GGA-PBEsol gives an antimony-on-tantalum substitution in θ-tantalum mononitride [P-6m2] (1 in 18) a lattice parameter a of 2.933 angstrom, a lattice parameter c of 2.896 angstrom, an average nearest-neighbor distance at the 6-coordinate dopant site of 2.372 angstrom and a relative change in volume per atom of 1.274 %.

GGA-PBEsol gives Ti2GeO6 [C2] (remark: doubtful) a lattice parameter a of 9.242 angstrom, a lattice parameter c of 5.949 angstrom and an average nearest-neighbor distance around Ge (CN = 4) of 1.750 angstrom.

GGA-PBE predicts that an oxygen-on-nitrogen substitution in ordered W0.5Mo0.5N [P-6m2] (under +1% of biaxial strain in the (0001) plane, 12.5% O) has a lattice parameter a of 2.901 angstrom, a lattice parameter c of 5.880 angstrom, an average nearest-neighbor distance at the 6-coordinate dopant site of 2.350 angstrom and a relative change in volume per atom of 2.585 %.

GGA-PBEsol predicts that Pt2PdNiSi4 [Pm] has a lattice parameter a of 5.426 angstrom, a b of 3.519 angstrom, a lattice parameter c of 5.894 angstrom and a β (conventional cell) of 90.12 deg.

GGA-PBEsol gives ordered InAs0.5Sb0.5 [R3m] a lattice parameter a of 4.462 angstrom, a lattice parameter c of 43.67 angstrom, a mass per unit volume of 5.641 g/cc, an average nearest-neighbor distance of 2.697 angstrom and a shortest interatomic distance d_min of 2.631 angstrom.

GGA-PBEsol predicts that Nb2OC [Imm2] has a lattice parameter a of 2.923 angstrom, a b of 2.936 angstrom, a lattice parameter c of 10.30 angstrom, a mass per unit volume of 8.034 g/cc, an average nearest-neighbor distance of 2.229 angstrom and an average nearest-neighbor distance around C (CN = 6) of 2.231 angstrom.

r2SCAN meta-GGA gives a lutetium-on-scandium substitution in ScAl3O6 [R3] (1 in 4) a lattice parameter a of 4.936 angstrom, a lattice parameter c of 13.22 angstrom, an average nearest-neighbor distance at the 6-coordinate dopant site of 2.205 angstrom and a relative change in volume per atom of 0.891 %.

DFT-LDA predicts that In2Al2PAs3 [Cm] has a lattice parameter a of 13.56 angstrom, a b of 4.079 angstrom, a lattice parameter c of 7.063 angstrom, a mass per unit volume of 4.657 g/cc, an average nearest-neighbor distance of 2.458 angstrom and a β (conventional cell) of 100.0 deg.